Calculated properties

Cu3AsS4 (P-43m) (+1% (111) biaxial strain) was studied in hybrid DFT (HSE06), where its density of electronic states g(E) within roughly 0.2 eV on either side of the Fermi level equals 0.106 states/eV per atom.
Within SCAN, lead selenide (PbSe) (Pm-3m) (at 6 GPa) is found to have a density of electronic states g(E) within roughly 0.2 eV on either side of the Fermi level of 0.380 states/eV per atom and an average electron speed at the Fermi level of 5.848 10⁵ m/s.
ordered NbGa0.5Al1.5 (R-3m) was studied in HSE03 (remark: doubtful), where its density of electronic states g(E) within roughly 0.2 eV on either side of the Fermi level equals 0.521 states/eV per atom.
Within DFT (r2SCAN), SrPdAl3 (I4mm) is found to have a density of electronic states g(E) within roughly 0.2 eV on either side of the Fermi level of 0.411 states/eV per atom, a VRH shear modulus G of 38.96 GPa, a Young's modulus (Voigt–Reuss–Hill average) of 99.35 GPa, an elastic stiffness c11 of 131.5 GPa, an elastic stiffness c12 of 23.67 GPa and an elastic stiffness c13 of 59.17 GPa.
Within DFT (r2SCAN), the Ta-Mn-Os compound Ta2MnOs (P4/mmm) is found to have a density of electronic states g(E) within roughly 0.2 eV on either side of the Fermi level of 0.580 states/eV per atom, an average electron speed at the Fermi level of 3.472 10⁵ m/s and a maximum local spin moment of 0.000 μ_B.
the Pt-Au-Bi compound PtAuBi2 (P-3m1) was studied in DFT-PBEsol, where its density of electronic states g(E) within roughly 0.2 eV on either side of the Fermi level equals 0.454 states/eV per atom and its average electron speed at the Fermi level equals 6.527 10⁵ m/s.
calcium gold germanide (CaAuGe2) (Cmcm) (at the lattice parameters of SrAuGe2) was studied in DFT-PBEsol, where its density of electronic states g(E) within roughly 0.2 eV on either side of the Fermi level equals 0.377 states/eV per atom.
Within DFT (r2SCAN), ordered Zr0.5Ti0.5Ir3 (Fm-3m) (uniaxial strain ε = -0.8% along [001]) is found to have a density of electronic states g(E) within roughly 0.2 eV on either side of the Fermi level of 0.696 states/eV per atom, a ΔE vs. the undeformed cell of 0.927 meV atom⁻¹ and a longitudinal stress in uniaxial tension (+) or compression (−) of -2.404 GPa.
HfZr2PtAu2Al3 (Amm2) was studied in OFR2, where its density of electronic states g(E) within roughly 0.2 eV on either side of the Fermi level equals 0.361 states/eV per atom.
Within hybrid DFT (HSE06), the Ba-Al-In compound Ba3Al2In4 (C2/m) is found to have a density of electronic states g(E) within roughly 0.2 eV on either side of the Fermi level of 0.384 states/eV per atom.
Within AM05, Ga2B2NAs3 (Amm2) is found to have a density of electronic states g(E) within roughly 0.2 eV on either side of the Fermi level of 0.116 states/eV per atom.
the Mn-Fe-Co-Ni compound MnFe3Co3Ni (Pmm2) (at the lattice parameters of MnFe3Pt3Ni) was studied in DFT (r2SCAN), where its density of electronic states g(E) within roughly 0.2 eV on either side of the Fermi level equals 0.868 states/eV per atom, its spin polarization P close to the Fermi level equals -65.55 % and its maximum local spin moment equals 3.795 μ_B.
tantalum germanide (TaGe) (Fm-3m) was studied in WC, where its density of electronic states g(E) within roughly 0.2 eV on either side of the Fermi level equals 0.625 states/eV per atom, its average electron speed at the Fermi level equals 5.876 10⁵ m/s, its VRH shear modulus G equals 64.85 GPa, its Young's modulus (Voigt–Reuss–Hill average) equals 172.0 GPa, its elastic stiffness c11 equals 401.5 GPa and its elastic stiffness c12 equals 46.33 GPa.
Within hybrid DFT (HSE06), WOCl2 (C2/m) (at 6 GPa) is found to have a density of electronic states g(E) within roughly 0.2 eV on either side of the Fermi level of 0.174 states/eV per atom.
MgSn3 (Pm-3m) was studied in DFT-PBEsol (remark: doubtful), where its density of electronic states g(E) within roughly 0.2 eV on either side of the Fermi level equals 0.525 states/eV per atom and its average electron speed at the Fermi level equals 8.133 10⁵ m/s.
niggliite (PtSn) (+2.25% (11-20) biaxial strain) was studied in hybrid DFT (HSE06), where its density of electronic states g(E) within roughly 0.2 eV on either side of the Fermi level equals 0.311 states/eV per atom and its average electron speed at the Fermi level equals 11.69 10⁵ m/s.
ε-Co3N (-1.6% (10-10) biaxial strain) was studied in hybrid DFT (HSE06), where its density of electronic states g(E) within roughly 0.2 eV on either side of the Fermi level equals 0.101 states/eV per atom, its spin polarization P close to the Fermi level equals 21.77 % and its maximum local spin moment equals 1.473 μ_B.
the La-Au compound LaAu (Pnma) was studied in BEEF-vdW, where its density of electronic states g(E) within roughly 0.2 eV on either side of the Fermi level equals 0.973 states/eV per atom.
Within vdW-DF3-opt1, the Y-Cd-Au-Zn compound Y4CdAuZn2 (Pmm2) is found to have a density of electronic states g(E) within roughly 0.2 eV on either side of the Fermi level of 0.925 states/eV per atom.
Within hybrid DFT (HSE06), γ-MoC (P-6m2) (uniaxial strain ε = +2% along [1-100]) is found to have a density of electronic states g(E) within roughly 0.2 eV on either side of the Fermi level of 0.160 states/eV per atom and an average electron speed at the Fermi level of 6.217 10⁵ m/s.
Within TM, Rh3Ni (R-3m) is found to have a density of electronic states g(E) within roughly 0.2 eV on either side of the Fermi level of 1.410 states/eV per atom, an average electron speed at the Fermi level of 3.989 10⁵ m/s, a spin polarization P close to the Fermi level of -14.50 % and a maximum local spin moment of 0.596 μ_B.
rubidium ruthenium sulfide (RbRuS2) (C2/c) (at 6 GPa) was studied in TM (remark: doubtful: the average over energy may be far from the value at the Fermi level itself, and can even change the other way), where its density of electronic states g(E) within roughly 0.2 eV on either side of the Fermi level equals 0.567 states/eV per atom.
Within DFT (r2SCAN), hafnium titanium palladium antimonide (Hf2Ti4PdSb) (Pm) is found to have a density of electronic states g(E) within roughly 0.2 eV on either side of the Fermi level of 0.911 states/eV per atom.
W2CoNiAl4 (P4mm) was studied in rVV10, where its density of electronic states g(E) within roughly 0.2 eV on either side of the Fermi level equals 0.549 states/eV per atom.